Simulation summary

crystal & case & theory & remark & result \\
\hline
AB-type thermal ALD of Mo on the Mo(110) surface with A = MoOF₄ and B = AlH₃(N(CH₃)₃) & doses: 10 Pa for 2 s then 100 Pa for 10 s, with 5 s purges & a mean-field microkinetic model on r2SCAN+rVV10//rev-vdW-DF2 (worse than guessing on published processes) & this model missed its lab check; some by-products' volatility is assumed; saturation is unsure, as dense layers rebuild the surface; no growth of Mo, with solid Al2O3 favoured; that may be false, as this functional puts deposition too far uphill; the co-reactant alone keeps depositing its own metal; not yet steady & net Mo GPC at 100 °C 0.023 atoms/nm² \\
thermal ALD of Mo₃Si on Si-terminated Mo₃Si(110) using MoI₄ and then Si₃H₈ & doses: 10 Pa for 2 s then 100 Pa for 10 s, with 5 s purges & a mean-field microkinetic model on optB88-vdW//rev-vdW-DF2 (worse than guessing on published processes) & this model missed its lab check; growth from the precursor alone may be false; some by-products' volatility is assumed; unlimited, CVD-like growth from an endless supply of gas, off the film's composition, with solid MoI2 favoured & net Mo GPC at 400 °C 3200 atoms/nm²; net Si GPC at 400 °C 6400 atoms/nm² \\